Calculated properties

transition-state theory on optB88-vdW//r2SCAN+rVV10 predicts that trimethylgallium adsorbed on a full inhibitor layer of butanethiol (bound by BuSH → C4H9S* + ½ H2; 5.9 per nm²) on clean (110) surface of molybdenum (in-plane cell area 1.54 nm², pressure of the gas 10 Pa) (remark: not checked against measurements; with estimated vibrations) has a log10 θ_mol,eq (fractional, non-reactive) at 250 °C of -8.0.
transition-state theory on r2SCAN+rVV10 predicts that Mo(CO)6 adsorbed on a full inhibitor layer of benzenethiol (bound by PhSH → C6H5* + S* + ½ H2; 2.0 per nm²) on bare W(110) (1.48 nm² cell, gas at 10 Pa) (remark: not checked against measurements; with estimated vibrations) has a log10 θ_mol,eq (fractional, non-reactive) at 250 °C of -9.3.
transition-state theory on ωB97M-V//r2SCAN+rVV10 gives tetrakis(ethylmethylamido)hafnium adsorbed on bare amorphous HfO₂ surface (in-plane cell area 1.19 nm², pressure of the gas 10 Pa) (remark: not checked against measurements; crowded by its periodic images; one patch of a glass that a learned potential made; the adsorbed molecule has a nearly broken bond) a log10 θ_mol,eq (fractional, non-reactive) at 250 °C of 0.0.
transition-state theory on optB88-vdW//r2SCAN+rVV10 gives tricarbonyl(2,3-dimethylbutadiene)ruthenium adsorbed on a full inhibitor layer of acetylacetone (enol) (bound by Hacac → C5H7O2* + ½ H2; 2.7 per nm²) on bare Cu(111) (1.48 nm² cell, gas at 10 Pa) (remark: not checked against measurements; the inhibitors move aside, over an unknown barrier; with estimated vibrations) a log10 θ_mol,eq (fractional, non-reactive) at 250 °C of -8.9.
transition-state theory on rev-vdW-DF2//r2SCAN+rVV10 predicts that bis(diethylamino)silane adsorbed on clean (0001) surface of ruthenium (in-plane cell area 1.57 nm², pressure of the gas 10 Pa) (remark: this method missed its lab check on desorption) has a log10 θ_mol,eq (fractional, non-reactive) at 250 °C of -3.0.
transition-state theory on HSE06-D3(BJ)//r2SCAN+rVV10 predicts that tetraisopropoxohafnium adsorbed on amorphous MoO₃ with 4.1 × 10¹⁴ OH/cm² (model of Mo native oxide) (in-plane cell area 1.46 nm², pressure of the gas 10 Pa) (remark: not checked against measurements; includes a rearrangement of the surface; one patch of a glass that a learned potential made) has a log10 θ_mol,eq (fractional, non-reactive) at 250 °C of -1.0.
transition-state theory on r2SCAN+rVV10 predicts that H2 adsorbed on N-MoCl₄* on amorphous Si₃N₄ (4.3 NH₂ nm⁻², 4.3 NH nm⁻²) formed from MoCl₅ and N-H* by HCl elimination (in-plane cell area 1.16 nm², pressure of the gas 10 Pa) (remark: not checked against measurements; one patch of a glass that a learned potential made; the precursor's own reaction is doubtful; the slab has a lower form) has a log10 θ_mol,eq (fractional, non-reactive) at 250 °C of -7.5.
transition-state theory on HSE06-D3(BJ)//r2SCAN+rVV10 gives tricarbonyl(trimethylenemethane)ruthenium adsorbed on a full inhibitor layer of (dimethylamino)trimethylsilane (bound by SiMe3(NMe2) + H* → SiC3H9* + C2H7N; 2.8 per nm²), less one molecule per cell, on a-SiO₂ (4.1 OH/nm²) (in-plane cell area 1.45 nm², pressure of the gas 10 Pa) (remark: not checked against measurements; one patch of a glass that a learned potential made; the slab has a lower form; with estimated vibrations) a log10 θ_mol,eq (fractional, non-reactive) at 250 °C of -8.3.
transition-state theory on rev-vdW-DF2//r2SCAN+rVV10 predicts that tricarbonyl(trimethylenemethane)ruthenium adsorbed on a full inhibitor layer of butylamine (bound by BuNH2 → C4H10N* + ½ H2; 5.6 per nm²) on bare TiN(100) surface (in-plane cell area 1.78 nm², pressure of the gas 10 Pa) (remark: not checked against measurements; its electronic state is in doubt; with estimated vibrations) has a log10 θ_mol,eq (fractional, non-reactive) at 250 °C of -12.2.
transition-state theory on HSE06-D3(BJ)//r2SCAN+rVV10 predicts that tricarbonyl(cycloheptatriene)molybdenum adsorbed on a-Al₂O₃ (7.2 OH/nm²) (in-plane cell area 1.11 nm², pressure of the gas 10 Pa) (remark: not checked against measurements; one patch of a glass that a learned potential made; the slab has a lower form) has a log10 θ_mol,eq (fractional, non-reactive) at 250 °C of -4.3.
transition-state theory on HSE06-D3(BJ)//r2SCAN+rVV10 gives (2,4-dimethylpentadienyl)(ethylcyclopentadienyl)ruthenium adsorbed on Si(100)-2×1:H, with a single H on every dimer atom (in-plane cell area 1.18 nm², pressure of the gas 10 Pa) (remark: not checked against measurements; crowded by its periodic images) a log10 θ_mol,eq (fractional, non-reactive) at 250 °C of -7.1.
transition-state theory on r2SCAN+rVV10 predicts that HfCl4 adsorbed on a full inhibitor layer of butanal (bound by butanal → C4H7O* + ½ H2; 6.1 per nm²), less one molecule per cell, on clean (0001) surface of cobalt (in-plane cell area 1.47 nm², pressure of the gas 10 Pa) (remark: not checked against measurements; the reference layer relaxed to a lower form; with estimated vibrations) has a log10 θ_mol,eq (fractional, non-reactive) at 250 °C of -10.0.